Calculations on gaseous CrO2(OH) (name: hydroxodioxochromium) with ωB97M-V//ωB97X-D3(BJ) (remark: not checked against measurements; the double hybrid and the other functionals disagree) yield an adiabatic electron affinity of 2.79 eV.

Calculations on gaseous ZnMe(NiPr2) (name: (diisopropylamido)(methyl)zinc) with ωB97M-V//ωB97X-D3(BJ) (remark: not checked against measurements; the ion is at best metastable) yield an adiabatic electron affinity of -0.44 eV and an anion vertical detachment energy of 0.50 eV.

With PBE0-D3(BJ)//ωB97X-D3(BJ), we obtain for gaseous Co(iPr-amd) (name: (N,N'-diisopropylacetamidinato)cobalt) (remark: not checked against measurements; a ground state's spin is unsure) an adiabatic electron affinity of 0.50 eV and an anion vertical detachment energy of 0.65 eV.

With B2GP-PLYP-D3(BJ)//ωB97X-D3(BJ), we obtain for gaseous CNMe (name: methyl isocyanide) (remark: not checked against measurements; the ion is at best metastable; a dipole-bound anion wouldn't show in this basis) an adiabatic electron affinity (the anion is in loosely held pieces) of -0.17 eV.

Calculations on gaseous BF2Br (name: bromodifluoroborane) with ωB97M-V//ωB97X-D3(BJ) (remark: not checked against measurements; the ion is at best metastable) yield an adiabatic electron affinity of -0.04 eV and an anion vertical detachment energy of 1.66 eV.

Calculations on gaseous IrF6 (name: iridium hexafluoride) with ωB97M-V//ωB97X-D3(BJ) (remark: not checked against measurements; includes a large, rough spin-orbit shift) yield an adiabatic electron affinity of 6.02 eV.

Calculations on gaseous SiH3(NCO) (name: (isocyanato)silane) with B2GP-PLYP-D3(BJ)//ωB97X-D3(BJ) (remark: not checked against measurements; the ion is at best metastable) yield an adiabatic electron affinity of -0.47 eV and an anion vertical detachment energy of 1.21 eV.

With PBE0-D3(BJ)//ωB97X-D3(BJ), we obtain for gaseous AcOnBu (name: butyl acetate) (remark: not checked against measurements; the ion is at best metastable) an adiabatic electron affinity (the anion is in loosely held pieces) of -0.20 eV.

With B2GP-PLYP-D3(BJ)//ωB97X-D3(BJ), we obtain for gaseous WClBr (name: bromochlorotungsten) (remark: not checked against measurements; a ground state's spin is unsure; the ion may have a lower form) an adiabatic electron affinity of 1.85 eV and an anion vertical detachment energy of 2.11 eV.

Calculations on gaseous 1,3,5-C6H3F3 (name: 1,3,5-trifluorobenzene) with PBE0-D3(BJ)//ωB97X-D3(BJ) (remark: this method's mean absolute error is over its lab check's limit; the ion is at best metastable) yield an adiabatic electron affinity of -0.52 eV.

Calculations on gaseous GeMe2(SiCl3) (name: dimethyl(trichlorosilyl)germanium) with ωB97M-V//ωB97X-D3(BJ) (remark: not checked against measurements) yield an adiabatic electron affinity of 2.42 eV.

Calculations on gaseous IrCp(py) (name: (cyclopentadienyl)(pyridine)iridium) with r2SCAN-D4//ωB97X-D3(BJ) (remark: not checked against measurements; the ion is at best metastable; a dipole-bound anion wouldn't show in this basis) yield an adiabatic electron affinity (the anion is rearranged) of 0.24 eV.